Relaxed structures from a DFT study of a free-standing (0001) film of 7 cation layers cut from wurtzite (P63mc) ZnO; 2×2 cell, with 2 × (OH⁻ added on the positive face and H⁺ added on the negative face), doped with 2 N for O and 1 O vacancy per 36 Å² cell

They can include metastable forms, forms that only their symmetry keeps from distorting, and reference structures, such as a clean host or a free molecule. Many lattices were held, and may come from another functional. Learned potentials proposed many of the starting structures, and made any amorphous part.

A film (4 H, 2 N, 27 O and 28 Zn atoms), relaxed in r2SCAN+rVV10:
61
Lattice="6.4613 0 0 3.2307 5.5957 0 0 0 33.5" pbc="T T F"
H 6.461 1.952 6.994
H 4.847 4.745 6.995
O 3.226 1.947 7.941
O 8.071 4.743 7.94
O 6.445 1.94 7.958
O 4.83 4.737 7.959
Zn 4.723 0.945 8.544
Zn 3.107 3.744 8.545
Zn 1.703 1.067 8.61
Zn 6.549 3.865 8.614
O 1.572 0.997 10.546
O 4.821 1.005 10.541
O 3.204 3.804 10.542
O 6.418 3.795 10.55
Zn 3.21 1.94 11.177
Zn 6.417 1.928 11.205
Zn 4.801 4.728 11.203
Zn 8.055 4.74 11.183
O 3.192 1.935 13.145
O 6.428 1.936 13.164
O 4.81 4.738 13.161
O 8.037 4.735 13.153
Zn 1.583 1.006 13.807
Zn 4.805 1.006 13.797
Zn 3.192 3.799 13.788
Zn 6.423 3.803 13.802
O 3.196 3.798 15.75
O 1.584 1 15.772
O 4.808 1.011 15.761
O 6.418 3.797 15.765
Zn 3.195 1.943 16.416
Zn 6.428 1.933 16.41
Zn 4.802 4.729 16.414
Zn 8.042 4.733 16.374
O 8.043 4.73 18.329
O 6.442 1.924 18.376
O 3.201 1.95 18.381
O 4.798 4.716 18.38
Zn 1.6 0.988 19.01
Zn 4.815 0.982 18.988
Zn 3.164 3.816 19.05
Zn 6.444 3.804 18.987
O 4.821 0.969 20.942
O 6.456 3.803 20.942
O 1.641 0.963 20.986
O 3.121 3.839 21.022
Zn 6.436 1.926 21.514
Zn 3.262 1.956 21.558
Zn 4.822 4.658 21.558
Zn 7.939 4.788 21.862
O 6.558 1.857 23.436
O 3.277 1.986 23.574
O 4.805 4.631 23.574
Zn 1.714 0.921 23.697
Zn 3.048 3.882 23.903
N 7.882 4.822 23.871
Zn 4.927 1.081 24.383
Zn 6.414 3.657 24.384
N 5.405 2.522 25.753
H 4.626 2.972 26.229
H 5.997 2.18 26.506

A film (4 H, 2 N, 27 O and 28 Zn atoms), relaxed in r2SCAN+rVV10:
61
Lattice="6.4613 0 0 3.2307 5.5957 0 0 0 33.5" pbc="T T F"
H 6.472 1.821 7.018
H 4.854 4.62 7.019
O 3.23 1.817 7.964
O 6.452 1.811 7.982
O 4.836 4.609 7.983
O 8.077 4.615 7.962
Zn 4.729 0.816 8.565
Zn 1.709 0.938 8.638
Zn 3.113 3.614 8.567
Zn 6.555 3.736 8.635
O 1.583 0.866 10.575
O 4.829 0.876 10.562
O 3.213 3.674 10.563
O 6.429 3.665 10.572
Zn 3.221 1.812 11.205
Zn 6.424 1.797 11.225
Zn 4.81 4.593 11.226
Zn 8.065 4.611 11.206
O 3.212 1.808 13.174
O 6.44 1.808 13.184
O 4.827 4.603 13.186
O 8.056 4.607 13.175
Zn 1.597 0.877 13.816
Zn 4.824 0.874 13.826
Zn 3.206 3.671 13.823
Zn 6.445 3.674 13.826
O 1.598 0.875 15.777
O 4.832 0.879 15.793
O 3.211 3.674 15.789
O 6.449 3.672 15.791
Zn 3.207 1.806 16.426
Zn 6.454 1.806 16.437
Zn 4.831 4.61 16.42
Zn 8.059 4.61 16.438
O 3.196 1.798 18.388
O 6.47 1.802 18.404
O 4.834 4.608 18.38
O 8.059 4.611 18.407
Zn 4.828 0.898 19.021
Zn 3.228 3.664 19.011
Zn 6.434 3.672 19.029
Zn 1.609 0.852 19.089
O 4.828 0.941 20.977
O 3.234 3.671 20.965
O 6.422 3.676 21.002
O 1.609 0.813 21.066
Zn 8.07 4.631 21.499
Zn 6.472 1.821 21.617
Zn 3.202 1.853 21.748
Zn 4.811 4.527 21.761
O 8.088 4.719 23.419
O 6.513 1.817 23.645
N 3.185 1.866 23.733
O 4.82 4.473 23.824
Zn 1.679 0.787 23.948
Zn 4.808 0.98 23.856
Zn 6.607 3.699 24.332
Zn 2.997 3.649 24.396
N 7.957 3.669 25.857
H 7.95 2.867 26.482
H 7.896 4.481 26.466

A film (4 H, 2 N, 27 O and 28 Zn atoms), relaxed in r2SCAN+rVV10:
61
Lattice="6.4613 0 0 3.2307 5.5957 0 0 0 33.7" pbc="T T F"
H 6.506 1.904 7.021
H 4.834 4.652 7.06
O 3.272 1.907 8.025
O 6.487 1.887 7.984
O 4.865 4.675 8.024
O 8.128 4.679 8.013
Zn 4.773 0.889 8.585
Zn 1.737 1.011 8.646
Zn 3.153 3.692 8.67
Zn 6.591 3.805 8.657
O 1.602 0.934 10.582
O 4.875 0.946 10.579
O 6.456 3.733 10.593
O 3.244 3.75 10.678
Zn 3.25 1.836 11.213
Zn 8.057 4.702 11.243
Zn 6.459 1.869 11.286
Zn 4.878 4.69 11.274
O 3.234 1.843 13.185
O 6.469 1.888 13.217
O 8.054 4.684 13.235
O 4.869 4.682 13.255
Zn 3.227 3.727 13.479
Zn 1.607 0.976 13.999
Zn 4.864 0.973 13.991
Zn 6.467 3.717 13.957
N 1.599 1.011 15.923
N 4.882 1.008 15.916
O 6.472 3.742 15.931
Zn 6.469 1.853 16.623
Zn 5.036 4.857 16.63
Zn 7.911 4.856 16.63
Zn 3.242 1.65 16.655
O 4.856 4.6 18.545
O 8.089 4.6 18.545
O 3.243 1.849 18.622
O 6.473 1.864 18.64
Zn 1.61 0.885 19.206
Zn 4.874 0.885 19.207
Zn 3.242 3.717 19.254
Zn 6.472 3.714 19.285
O 1.634 0.832 21.161
O 4.864 0.833 21.162
O 3.248 3.736 21.225
O 6.479 3.739 21.248
Zn 3.249 1.821 21.694
Zn 6.48 1.821 21.698
Zn 4.859 4.62 21.986
Zn 8.099 4.621 21.985
O 3.251 1.798 23.624
O 6.482 1.795 23.628
O 4.866 4.647 23.996
O 8.098 4.647 23.996
Zn 1.637 0.973 24.326
Zn 4.866 0.973 24.325
Zn 3.252 3.522 24.604
Zn 6.483 3.523 24.599
O 1.637 2.537 25.728
O 4.866 2.537 25.728
H 1.636 2.402 26.679
H 4.866 2.401 26.679

A film (4 H, 2 N, 27 O and 28 Zn atoms), relaxed in r2SCAN+rVV10:
61
Lattice="6.4613 0 0 3.2307 5.5957 0 0 0 33.6" pbc="T T F"
H 6.576 1.818 6.991
H 4.905 4.68 6.989
O 8.118 4.619 7.874
O 3.248 1.814 7.952
O 6.503 1.815 7.952
O 4.877 4.625 7.951
Zn 4.771 0.817 8.488
Zn 3.15 3.629 8.504
Zn 6.604 3.751 8.579
Zn 1.742 0.937 8.664
O 4.881 0.876 10.486
O 3.259 3.697 10.503
O 6.481 3.682 10.516
O 1.632 0.867 10.608
Zn 3.309 1.844 11.137
Zn 6.436 1.826 11.169
Zn 4.86 4.559 11.2
Zn 8.114 4.626 11.187
O 3.28 1.839 13.115
O 6.478 1.834 13.136
O 8.102 4.626 13.131
O 4.875 4.592 13.192
Zn 1.653 0.894 13.402
Zn 4.871 0.883 13.926
Zn 3.217 3.683 13.866
Zn 6.529 3.684 13.871
N 4.866 0.88 15.83
O 3.215 3.661 15.8
O 6.522 3.661 15.804
Zn 4.868 4.421 16.591
Zn 8.099 4.679 16.57
Zn 3.505 1.912 16.681
Zn 6.229 1.911 16.682
N 4.868 4.846 18.394
O 8.099 4.762 18.521
O 3.258 2.052 18.561
O 6.478 2.052 18.561
Zn 1.637 1.028 19.117
Zn 4.868 1.017 19.179
Zn 3.316 3.974 19.198
Zn 6.421 3.974 19.198
O 1.638 1.068 21.086
O 4.869 1.05 21.113
O 3.258 3.953 21.172
O 6.48 3.953 21.172
Zn 3.248 2.044 21.631
Zn 6.489 2.043 21.63
Zn 8.1 4.824 21.914
Zn 4.869 4.852 21.911
O 3.253 2.016 23.56
O 6.484 2.016 23.56
O 4.868 4.871 23.923
O 8.099 4.865 23.924
Zn 1.638 1.195 24.262
Zn 4.869 1.192 24.252
Zn 3.254 3.744 24.53
Zn 6.482 3.744 24.53
O 1.639 2.758 25.66
O 4.87 2.761 25.656
H 1.641 2.623 26.611
H 4.872 2.629 26.607

A film (4 H, 2 N, 27 O and 28 Zn atoms), relaxed in r2SCAN+rVV10:
61
Lattice="6.4613 0 0 3.2307 5.5957 0 0 0 33.6" pbc="T T F"
H 6.5 1.88 7.002
H 4.854 4.676 7.005
N 6.505 1.927 8.019
N 4.897 4.653 8.022
O 8.064 4.679 8.213
Zn 1.415 0.811 8.73
Zn 5.116 0.849 8.737
Zn 6.47 3.743 8.673
Zn 3.262 4.014 8.742
O 1.607 0.933 10.669
O 4.836 0.955 10.673
O 3.229 3.724 10.679
O 6.442 3.726 10.713
Zn 3.22 1.866 11.32
Zn 6.456 1.887 11.349
Zn 4.854 4.655 11.348
Zn 8.048 4.662 11.298
O 3.221 1.863 13.285
O 6.456 1.861 13.308
O 4.835 4.672 13.306
O 8.071 4.673 13.275
Zn 4.835 0.933 13.944
Zn 3.216 3.731 13.924
Zn 6.46 3.736 13.924
Zn 1.611 0.939 13.957
O 1.609 0.936 15.92
O 4.836 0.936 15.911
O 3.221 3.727 15.888
O 6.455 3.729 15.888
Zn 4.837 4.654 16.531
Zn 8.069 4.657 16.534
Zn 3.224 1.875 16.563
Zn 6.452 1.874 16.557
O 3.222 1.877 18.53
O 6.452 1.877 18.526
O 4.836 4.641 18.493
O 8.067 4.643 18.494
Zn 1.605 0.906 19.122
Zn 4.838 0.907 19.126
Zn 3.22 3.751 19.187
Zn 6.451 3.75 19.185
O 1.609 0.871 21.08
O 4.84 0.871 21.083
O 3.224 3.766 21.157
O 6.455 3.765 21.156
Zn 3.225 1.853 21.62
Zn 6.456 1.853 21.621
Zn 4.84 4.654 21.895
Zn 8.07 4.653 21.896
O 3.226 1.823 23.549
O 6.457 1.824 23.55
O 4.842 4.676 23.909
O 8.073 4.676 23.909
Zn 1.611 1 24.247
Zn 4.842 1.001 24.246
Zn 3.227 3.553 24.517
Zn 6.458 3.553 24.517
O 1.61 2.569 25.646
O 4.841 2.57 25.646
H 1.608 2.438 26.598
H 4.838 2.438 26.597
